| crystal | space group | system | method | remark | result |
|---|---|---|---|---|---|
| short-circuited Au(001)/BaTiO₃(001)/Au(001) capacitor with a tetragonal P4mm film | - | 16 cation planes thick, ending in TiO2 below and BaO above, fcc Au strained to fit the film, abrupt single-domain model, polarized toward the top interface, reached by spontaneous reversal from the opposite polarity | TASK on r2SCAN+rVV10 geometries | the same calculation in HSE06 missed its lab check; sensitive to the k-mesh; a band edge is near the Fermi level in r2SCAN+rVV10, so carriers may spill into the film | conduction-band offset from the electrode Fermi level (P away from the interface) 0.33 eV; electron SBH at the interface on the head side of the polarization vector 0.50 eV; hole barrier height for polarization directed away from the interface 2.30 eV; hole SBH at the interface on the head side of the polarization vector 2.13 eV |
| Co–Cd pair (neutral atoms, isolated) | - | lowest electronic state found, relative to the separate atoms | scalar-relativistic Hartree-Fock | not checked against measurements | pair interaction energy at an interatomic distance of 0.7 Å 599.1 eV; pair interaction energy at an interatomic distance of 0.8 Å 361.1 eV; pair interaction energy at an interatomic distance of 0.9 Å 229.9 eV; pair interaction energy at an interatomic distance of 1 Å 150.1 eV; pair interaction energy at an interatomic distance of 1.1 Å 100.1 eV; pair interaction energy at an interatomic distance of 1.2 Å 67.45 eV |
| Si–Au pair (neutral atoms, isolated) | - | lowest electronic state found, head-on collision, by centre-of-mass energy | scalar-relativistic ωB97M-V | not checked against measurements | apsis of the collision at 1 eV 1.731 Å; apsis of the collision at 3 eV 1.657 Å; apsis of the collision at 10 eV 1.503 Å; apsis of the collision at 30 eV 1.301 Å; apsis of the collision at 100 eV 1.050 Å; apsis of the collision at 300 eV 0.818 Å |
| HfCl₄ on a-Si₃N₄ with 4.3 NH₂ and 4.3 NH per nm² | - | coverage 0.86 per nm², intact | ωB97M-V//r2SCAN+rVV10 | not checked against measurements; one small patch, and a learned potential made the glass; the surface is metastable, as it has a lower form | ΔE_ads (negative means binding) -2.29 eV |
| clean Si(111)-2×2 with adatoms | - | reaction GeH4(g) → GeH3* + H* (dissociative adsorption; GeH3 goes to the Si adatom and H to the Si rest atom) at an adatom and the nearest rest atom (bare Si and bare Si), 1.54 nm² cell | rev-vdW-DF2//r2SCAN+rVV10 | not checked against measurements | adsorption energy before reaction (negative if bound) -0.28 eV; product energy referenced to the separated reactants -1.73 eV |
| amorphous HfO2 with 6.7 OH per nm² | - | C atom (bonded to 3 H and Al; C-Al 1.96 Å) of intact adsorbed AlMe3, coverage 0.84 per nm² | r2SCAN ΔSCF on r2SCAN+rVV10 geometries | its lab check passed, but had no case like this; one small patch, and a learned potential made the glass; a bond of the surface opens | C 1s core-level binding energy (CLBE, from the surface's pre-adsorption vacuum level, aligned to one measured peak) 287.74 eV |
| CaNi₂Zn₃ | #191 | r2SCAN structure | PBEsol | - | Sharvin conductance per unit area through the (0001) plane 0.751 ×10¹⁵ S/m²; Sharvin conductance per unit area through the (101̄0) plane 0.499 ×10¹⁵ S/m²; Sharvin conductance per unit area through the (112̄0) plane 0.490 ×10¹⁵ S/m²; Sharvin conductance per unit area through the (101̄1) plane 0.758 ×10¹⁵ S/m² |
| Ti at the coincidence interface of Ru(0001) with Ti(0001) | - | one solute atom per 1.01 nm², matched at 16:13 surface cells, rotated by 13.9°, Ti strained by 2.2% and 2.2% | r2SCAN | this method missed its lab check; an idealized interface, with no sites tried inside the Ti; the conductor would break within itself first | Rice-Wang change in work of separation per solute atom, solute on the Ti fracture surface (negative if embrittling) 2.15 eV; work of separation with solute minus that without, per area (solute on the Ti side of the fracture) 0.34 J m-2 |
| CuAl | #12 | chemical (antisite) disorder, long-range order parameter 0.50, where 1 is ordered and 0 random | PBEsol | not fully relaxed | density ρ 5.40 g/cm3; (V − V_perfect)/V_perfect at equal number of lattice sites (uncertainty ≥ 0.5 pp) 2.2 % |
| ditantalum nitride | #162 | chlorine trapped by the tantalum vacancy, Cl next to 5 Ta and 4 N, including the vacancy's formation, Cl taken from HCl with release of H2, removed Ta referred to the pure element | RPBE on rescaled r2SCAN geometries | not checked against measurements | solution energy without ZPE correction 4.25 eV; heat of solution with the ZPE correction calculated in r2SCAN 4.25 eV |
| amorphous In-Ga-Zn oxide (In:Ga:Zn = 4:1:1) | - | O atom (bonded to 3 In at 2.06 to 2.09 Å) (the higher in coupling of 2 such), defect-free, quenched sample 1 | r2SCAN | such values missed their lab check; a learned potential made the glass | C_Q(¹⁷O) 5.48 MHz; quadrupolar asymmetry parameter ηQ 0.17 |
| methanol on the bare RuO₂(110) surface | - | coverage 0.85 per nm², intact | vdW-DF2 | - | shortest interfacial O-Ru bond, adsorbate O to substrate Ru 2.23 Å |
| decomposition of adsorbed CCO to adsorbed CO and adsorbed atomic carbon on the Ir(111) surface | - | - | RPBE//rev-vdW-DF2 | not checked against measurements | ΔE_rxn (species adsorbed separately) -0.71 eV |
| ruthenium monosilicide | #221 | isolated 1.9 nm thick (100) slab, 13 atomic layers, both faces Si-terminated | r2SCAN | - | g(EF), electronic density of states per atom at the Fermi level 0.393 states/(eV atom) |
| gas-phase dissociation AlH2(tBu)⁺ → AlH(tBu)⁺ + H | - | - | ωB97M-V//ωB97X-D3(BJ) | not checked against measurements | dissociation energy at 0 K 1.83 eV |
| unimolecular decomposition of GeCl₂(CO)(g) to GeCl(CO)(g) and Cl(g) | - | - | r2SCAN-D4//ωB97X-D3(BJ) | not checked against measurements | 0 K bond dissociation energy 3.51 eV |